Computed values

Calculations on dissociative electron capture by gaseous VOF3 to give VF3⁻ and atomic oxygen with ωB97M-V//ωB97X-D3(BJ) (remark: not checked against measurements; unsure, as CCSD(T) disagrees) yield a thermochemical threshold energy at 0 K of 3.39 eV.

Calculations on the gas-phase dissociative ionization e⁻ + MoF5(NHtBu) → MoF4(NHtBu)⁺ + F + 2 e⁻ with B2GP-PLYP-D3(BJ)//ωB97X-D3(BJ) (remark: not checked against measurements) yield a thermochemical threshold energy at 0 K of 11.89 eV.

With r2SCAN-D4//ωB97X-D3(BJ), we obtain for the gas-phase dissociative electron attachment e⁻ + GeH3(SiMe3) → GeH2(SiMe3) + H⁻ (remark: not checked against measurements) a thermochemical threshold energy at 0 K of 2.65 eV.

Calculations on the gas-phase dissociative ionization e⁻ + Si(tBu)Cl2 → Si(tBu)Cl + Cl⁺ + 2 e⁻ with ωB97M-V//ωB97X-D3(BJ) (remark: not checked against measurements) yield a thermochemical threshold energy at 0 K of 16.33 eV.

Calculations on the gas-phase dissociative ionization e⁻ + TaMeCl3 → TaCl3 + CH3⁺ + 2 e⁻ with ωB97M-V//ωB97X-D3(BJ) (remark: not checked against measurements; a ground state's spin is unsure; spin-contaminated) yield a thermochemical threshold energy at 0 K of 12.53 eV.

With PBE0-D3(BJ)//ωB97X-D3(BJ), we obtain for the gas-phase dissociative ionization e⁻ + LaCl2(NMe2) → LaCl2 + NMe2⁺ + 2 e⁻ (remark: not checked against measurements; a ground state's spin is unsure; the ion is taken intact, though it has a lower isomer) a thermochemical threshold energy at 0 K of 12.28 eV.

With r2SCAN-D4//ωB97X-D3(BJ), we obtain for the dissociative attachment process e + TiOBr2 → O⁻ + TiBr2 in the gas phase (remark: not checked against measurements) a thermochemical threshold energy at 0 K of 5.34 eV.

With B2GP-PLYP-D3(BJ)//ωB97X-D3(BJ), we obtain for the gas-phase dissociative electron attachment e⁻ + SiF2I → SiF2 + I⁻ (remark: not checked against measurements) a thermochemical threshold energy at 0 K of -1.72 eV.

With CCSD(T)//ωB97X-D3(BJ), we obtain for the gas-phase ion-pair formation e⁻ + In(SH) → In⁺ + SH⁻ + e⁻ (remark: not checked against measurements) a thermochemical threshold energy at 0 K of 6.69 eV.

With ωB97M-V//ωB97X-D3(BJ), we obtain for the process SnH3I(g) + e⁻ → SnH2I(g) + H⁺(g) + 2e⁻ (remark: not checked against measurements) a thermochemical threshold energy at 0 K of 16.54 eV.

With PBE0-D3(BJ)//ωB97X-D3(BJ), we obtain for the gas-phase EI fragmentation TaCl3(NH2) + e⁻ → [TaCl2(NH2)]⁺ + Cl + 2e⁻ (remark: not checked against measurements) a thermochemical threshold energy at 0 K of 11.37 eV.

Calculations on the gas-phase dissociative electron attachment e⁻ + HNsBu2 → CH3CH2CH(CH3)NH + CH3CHCH2CH3⁻ (parent molecule: di-sec-butylamine) with PBE0-D3(BJ)//ωB97X-D3(BJ) (remark: not checked against measurements) yield a thermochemical threshold energy at 0 K of 3.54 eV.